DFT results

Within optB88-vdW on rev-vdW-DF2 geometries, an ordered monolayer of the alcohol C18H38O (R-OH → RO* + H*, R = octadecyl, H* on a surface anion) on clean rutile GeO2 (110) surface (4.2 molecules per nm², 3 per cell) (remark: this kind of calculation missed its lab check; sensitive to the slab's thickness; such changes were mostly too negative; protons moved, so the layer isn't quite the equation's product) is found to have a coating-induced vacuum level shift without band bending of -2.24 eV.

An ordered monolayer of the carboxylic acid C12H22O2 (R-COOH → RCOO* + H*, R = undec-10-enyl, H* on a surface anion) on clean rutile SnO2 (110) surface (2.33 molecules per nm², 1 per cell) was studied in rev-vdW-DF2 (remark: this kind of calculation missed its lab check; sensitive to the slab's thickness; such changes were mostly too negative), where its coating-induced vacuum level shift without band bending equals -1.93 eV.

An ordered monolayer of the alcohol C10H5F17O (R-OH → RO* + H*, R = 1H,1H,2H,2H-perfluorodecyl, H* on a surface anion) on clean MgO(100) surface (3.25 molecules per nm², 2 per cell) was studied in rev-vdW-DF2 (remark: this kind of calculation missed its lab check; such changes were mostly too negative; protons moved, so the layer isn't quite the equation's product), where its coating-induced vacuum level shift without band bending equals 0.97 eV.

An ordered monolayer of the carboxylic acid C12H24O2 (R-COOH → RCOO* + ½ H2, R = undecyl) on clean RuAl(110) surface (5.32 molecules per nm², 2 per cell) was studied in optB88-vdW on rev-vdW-DF2 geometries (remark: this kind of calculation missed its lab check; r2SCAN+rVV10's magnetism here may be an artefact; such changes were mostly too negative; noisy by about 0.05 eV), where its ΔΦ equals -1.49 eV.

Within rev-vdW-DF2, an ordered monolayer of the amine C6H7N (R-NH2 → RNH2*, R = phenyl) on adsorbate-free W2N(001) (tetragonal, β-Mo2N prototype) (3.64 molecules per nm², 2 per cell) (remark: this kind of calculation missed its lab check; such changes were mostly too negative; a ring has leant over, and binds through its carbons) is found to have a ΔΦ of -1.98 eV.

Within r2SCAN+rVV10 on rev-vdW-DF2 geometries, an ordered monolayer of the silanetriol C12H28O3Si (O-H* + R-Si(OH)3 → O-Si(OH)2R* + H2O, R = dodecyl) on hydroxylated monoclinic HfO2(001) with 7.6 bridging OH per nm² (3.79 molecules per nm², 1 per cell) (remark: this kind of calculation missed its lab check; such changes were mostly too negative; the silanes aren't cross-linked) is found to have a coating-induced vacuum level shift without band bending of -0.48 eV.

Within optB88-vdW on rev-vdW-DF2 geometries, an ordered monolayer of the thiol C2H6S (R-SH → RS* + ½ H2, R = ethyl) on clean NiAl(110) surface (3.46 molecules per nm², 2 per cell) (remark: this kind of calculation missed its lab check; such changes were mostly too negative; noisy by about 0.05 eV) is found to have a ΔΦ of -1.53 eV.

Within BEEF-vdW on rev-vdW-DF2 geometries, an ordered monolayer of the phosphonic acid C18H39O3P (R-PO(OH)2 → RPO3H* + ½ H2, R = octadecyl) on clean tungsten (110) surface (4.72 molecules per nm², 1 per cell) (remark: this kind of calculation missed its lab check; such changes were mostly too negative) is found to have a ΔΦ of -3.04 eV.

An ordered monolayer of the phosphonic acid C8H19O3P (R-PO(OH)2 → RPO3H* + ½ H2, R = octyl) on clean palladium (111) surface (4.36 molecules per nm², 2 per cell) was studied in rev-vdW-DF2 (remark: this kind of calculation missed its lab check; r2SCAN+rVV10's magnetism here may be an artefact; such changes were mostly too negative), where its ΔΦ equals -1.35 eV.

An ordered monolayer of the alkyne C8H6 (R-C≡CH → RCC* + ½ H2, R = phenyl) on clean TiN(100) surface (3.74 molecules per nm², 1 per cell) was studied in rev-vdW-DF2 (remark: this kind of calculation missed its lab check; such changes were mostly too negative), where its ΔΦ equals 1.00 eV.

An ordered monolayer of the carboxylic acid C19H38O2 (R-COOH → RCOO* + ½ H2, R = octadecyl) on clean copper (110) surface (5.58 molecules per nm², 1 per cell) was studied in r2SCAN+rVV10 on rev-vdW-DF2 geometries (remark: this kind of calculation missed its lab check; such changes were mostly too negative; a thicker slab binds a little more weakly), where its ΔΦ equals -0.07 eV.

Within optB88-vdW on rev-vdW-DF2 geometries, an ordered monolayer of the carboxylic acid C9H18O2 (R-COOH → RCOO* + H*, R = octyl, H* on a surface anion) on clean anatase TiO2(101) surface (5.17 molecules per nm², 2 per cell) (remark: this kind of calculation missed its lab check; such changes were mostly too negative) is found to have a coating-induced vacuum level shift without band bending of -0.83 eV.

Within rev-vdW-DF2, an ordered monolayer of the amine C12H27N (R-NH2 → RNH2*, R = dodecyl) on bare AlN(10-10) (2.59 molecules per nm², 2 per cell) (remark: this kind of calculation missed its lab check; such changes were mostly too negative; protons moved, so the layer isn't quite the equation's product) is found to have a coating-induced vacuum level shift without band bending of -0.95 eV.

Within r2SCAN+rVV10 on rev-vdW-DF2 geometries, an ordered monolayer of the carboxylic acid C13H26O2 (R-COOH → RCOO* + ½ H2, R = dodecyl) on clean ruthenium (10-10) surface (4.36 molecules per nm², 1 per cell) (remark: this kind of calculation missed its lab check; such changes were mostly too negative) is found to have a ΔΦ of -1.38 eV.

An ordered monolayer of the carboxylic acid C8H8O2 (R-COOH → RCOO* + H*, R = benzyl, H* on a surface anion) on bare (0001) surface of α-Al2O3 (5.11 molecules per nm², 2 per cell) was studied in BEEF-vdW on rev-vdW-DF2 geometries (remark: this kind of calculation missed its lab check; such changes were mostly too negative; includes a rearrangement of the surface), where its coating-induced vacuum level shift without band bending equals -0.76 eV.

Within optB88-vdW on rev-vdW-DF2 geometries, an ordered monolayer of the alkyne C20H38 (R-C≡CH → RCC* + ½ H2, R = octadecyl) on clean aluminum (111) surface (4.15 molecules per nm², 2 per cell) (remark: this kind of calculation missed its lab check; such changes were mostly too negative; noisy by about 0.05 eV; a thicker slab binds a little more weakly) is found to have a ΔΦ of -0.98 eV.